First-principles data

When ArSe2 (P2, #3) is calculated with r2SCAN+rVV10, the density is 3.17 g/cc, the energy above the convex hull of competing phases is 59 meV/atom and the cohesive energy is 1.78 eV atom⁻¹.